amorphous SiO<sub>2</sub> surface bearing 4.1 OH groups per nm², (cyclopentadienyl)tris(dimethylamido)hafnium adsorbed on a full inhibitor layer of methanesulfonic acid (bound by MeSO3H + OH* → CH3SO3* + H2O; 3.4 per nm²), 1.45 nm² cell; transition-state theory on rev-vdW-DF2//r²SCAN+rVV10 (remark: not checked against measurements; one patch of a glass that a learned potential made; the slab has a lower form; with estimated vibrations); log10 of the rate constant of molecular desorption in s⁻¹ (150 °C): 12.4